## orthorhombic KNaTaNbO6 (Pmmm)
DFT-PBEsol results
mean distance from Na to its 12 nearest neighbours: 2.798 Å